HSE06@PBE predicts that a 2D slab of δ-gallium monoselenide (2-layer slab) has an ionization potential of 5.86 eV. When GaSe (phase not stated) is measured, the ionisation energy is 5.4 eV. DFT-PBE predicts that the (110) surface of Na2BrF (P4/mmm) (14.0 Å film) has an ionization potential of 6.43 eV. DFT-PBEsol predicts that B1 gadolinium(III) nitride(110) surface (film 7.0 angstroms in thickness) has an ionization potential of 2.17 eV. HSE06@PBE predicts that w-aluminium nitride(11-20) surface (film 7.8 angstroms in thickness) has an ionization potential of 6.56 eV. As measured, AlN (P63mc) has an ionisation energy of 9.5 eV (air-exposed epitaxial film, unchanged after sputter and anneal, synchrotron ARUPS). PBE+D3(BJ) predicts that a 2D slab of HfZr2Se6 (hafnium zirconium selenide) (#148) (2-layer slab) has an ionization potential of 5.47 eV. DFT-HSE06 gives potassium tetrafluorogallate(100) surface (#119) (film 11.2 angstroms in thickness) an ionization potential of 10.24 eV. PBE+D3 gives ordered GaAs0.8Sb0.2(010) surface (#44) (film 10.2 angstroms in thickness) an ionization potential of 4.56 eV. RPBE+D3 gives a 2D slab of BiSb3Te6 (#6) (layer count 1) an ionization potential of 4.97 eV. RPBE predicts that anatase-type zirconium(IV) oxide(110) surface (film 4.2 angstroms in thickness) has an ionization potential of 5.13 eV. PBE+D4 gives bismuth selenide chloride(001) surface (#62) (film 7.5 angstroms in thickness) an ionization potential of 5.92 eV. DFT-PBEsol predicts that alpha-divanadium pentoxide(010) surface (#59) (film 5.8 angstroms in thickness) has an ionization potential of 6.64 eV. PBE+D3(BJ) predicts that a sheet of Ti2N2ClBr (R3m) (2 layers) (remark: doubtful) has an ionization potential of 5.51 eV. PBE0@PBE gives M'-type yttrium orthotantalate(010) surface (film 16.6 angstroms in thickness) an ionization potential of 9.18 eV. DFT (LDA) gives a 2D slab of ordered GaTe0.5Se0.5 (#160) (3-layer slab) (remark: doubtful) an ionization potential of 5.35 eV. optB88-vdW gives a 2D slab of In3Se2S (#8) (layer count 1) (remark: doubtful) an ionization potential of 6.17 eV. DFT-r2SCAN gives gamma-copper monochloride(110) surface (film 16.8 angstroms in thickness) (remark: doubtful: the cells may differ in a second way, such as a distortion that only some of them made, so their differences needn't come from the stated change) an ionization potential of 5.54 eV. DFT (LDA) predicts that hafnium oxysulfide(001) surface (#198) (film 8.4 angstroms in thickness) has an ionization potential of 5.42 eV. HSE06@PBE gives 3C-carborundum(110) surface (H-terminated 14.0 Å slab) an ionization potential of 5.65 eV. optB86b-vdW predicts that a 2D slab of rucklidgeite (PbBi2Te4) (2-layer slab) has an ionization potential of 5.22 eV. HSEsol predicts that a 2D slab of tetragonal bismuth(III) oxyiodide (#129) (layer count 1) has an ionization potential of 6.97 eV. DFT-PBEsol predicts that the (010) surface of CdHgZnTe3 (Imm2) (9.0 Å film) has an ionization potential of 5.07 eV. DFT-PBEsol gives the (100) surface of CsCuO (cesium copper oxide) (#63) (film 11.8 angstroms in thickness) an ionization potential of 2.29 eV. DFT (LDA) gives ordered Cd0.5Zn0.5Se(11-20) surface (#156) (film 8.3 angstroms in thickness) an ionization potential of 5.87 eV. DFT-PBE gives a (10-10)-oriented slab of gallium mononitride (approximately 11 Å thick, with Al on the outermost Ga sites) an ionization potential of 5.42 eV.